potassium ethanedioate [Pbam, No. 55] by HSE → theoretical E_gap 4.43 eV
beta-B2O3 [Cmc21] by r²SCAN → D_calc 3.10 g cm⁻³, energy relative to competing phases 11 meV per atom, cohesive energy of the solid 6.71 eV per atom [observed: density 3.11 g/cm³ (B2O3-II); B2O3 (hexagonal, P3121): cohesive energy 6.4718 eV per atom (0 K)]